DFT results

Task: estimate the ωB97M-V/SMD//B3LYP-D4 result for the reaction in water in which HF, acting with HCl, cleaves the Si–Ge bond of a Si(GeH$_3$)(OH)$_2$-GeH$_3$ cluster used to model SiGe (3 additional explicit water molecules, 1 M preassociated etchant, associative pathway) (remark: this method missed its lab check; ωB97M-V's barriers for Ge and SiGe are far above those from measured etch rates).
Answer: ΔH$_{therm}$ contribution to ΔG‡(25 °C) -2.5 kJ/mol